Computed values

DFT-LDA gives tetragonal (P42/nmc) Hf0.5Zr0.5O2 co-doped with Gd on 12.5% and Ti on 6.25% of the cation sites, with compensating vacancies on 3.12% of the O sites (relaxed lattice parameters and positions (zero stress), one Hf13Zr13Gd4Ti2O62 SQS, no configurational averaging) (remark: not checked against measurements; the tetragonal cell is distorted, and is tetragonal only on average) a mean optical permittivity of 5.30.